Simulation summary

Q: What does SevenNet-0 (machine-learned potential) give for BaSrNbTiO6 in P4mm (+1.2% biaxial strain in the (001) plane)?
A: The E_strained − E_unstrained is 3.552 meV per atom and the average in-plane stress (tensile positive) is 3.469 GPa.

Task: estimate the r2SCAN result for rock-salt VC (+2% biaxial strain in the (001) plane, other dimensions held).
Answer: mean nearest-neighbor separation 2.074 Å, shortest bond length from C to its first coordination sphere 2.074 Å and longest C–X distance (X = first-shell neighbor) 2.116 Å

Q: What does PBE give for Nb2TiVO8 in Pmmm?
A: The cell volume per atom is 11 Å3/atom.

Task: estimate the r2SCAN result for Ga4Te3Se in P3m1 (+2% uniaxial strain along [0001]) (remark: doubtful).
Answer: effective mass of electrons 0.17 m0

Task: estimate the PBEsol result for Ta2TiVC4 (tantalum titanium vanadium carbide) in Pmmm (+1.6% biaxial strain in the (010) plane).
Answer: near-Fermi-level density of states (DOS, window half-width ≈ 0.2 eV) 0.385 states/eV per atom, E_strained − E_unstrained 12.04 meV per atom and average in-plane stress (tensile positive) 11.60 GPa

Q: What does RPBE give for Na2TeO3 in Pma2 (-0.75% uniaxial strain along [100])?
A: The theoretical Eg^dir is 3.239 eV.

Task: estimate the vdW-DF-C09 result for the Ir-Ag-Cu-In compound IrAgCuIn in Pmmm (-0.75% biaxial strain in the (001) plane).
Answer: near-Fermi-level density of states (DOS, window half-width ≈ 0.2 eV) 0.268 states/eV per atom, mean Fermi velocity ⟨vF⟩ 6.927 10⁵ m/s, E_strained − E_unstrained 1.293 meV per atom and average in-plane stress (tensile positive) -2.007 GPa

Task: estimate the PBE result for NbTi3O8 (niobium titanium oxide) in C222 (+1% biaxial strain in the (001) plane, other dimensions held).
Answer: theoretical electronic band gap 0.0 eV

Task: estimate the PBEsol result for AgO2 (silver oxide) in Fd-3m (remark: doubtful).
Answer: near-Fermi-level density of states (DOS, window half-width ≈ 0.4 eV) 1.070 states/eV per atom

Task: estimate the LDA (VWN) result for NaLaTi2O6 (sodium lanthanum titanium oxide) in P4/mmm (remark: doubtful).
Answer: effective mass of electrons 0.61 m0

Task: estimate the PET-OMat-S+D3(BJ) (machine-learned potential) result for In3GaTeSe3 in P3m1.
Answer: bulk modulus B0 28 GPa

Q: What does PBEsol give for Cs2RbI3 (cesium rubidium iodide) in I4/mmm (+1.5% uniaxial strain along [001])?
A: The E_strained − E_unstrained is 0.840 meV per atom and the uniaxial stress (tension positive) is 0.334 GPa.

Q: What does PET-OMat-S (machine-learned potential) give for WGeSi2O8 in Pmmm?
A: The cell volume per atom is 10 Å3/atom.

Q: What does HSE06@PBE give for a two-dimensional crystal of PtSe2 (platinum selenide)?
A: The theoretical Eg^dir is 2.111 eV.

Q: What does HSE06@PBE give for GaAlN2 (gallium aluminum nitride) in R3m (+2% biaxial strain in the (11-20) plane)?
A: The theoretical Eg^dir is 3.614 eV.

Q: What does rev-vdW-DF2 give for Hg2SSe in Amm2?
A: The near-Fermi-level density of states (DOS, window half-width ≈ 0.2 eV) is 0.386 states/eV per atom and the mean Fermi velocity ⟨vF⟩ is 6.284 10⁵ m/s.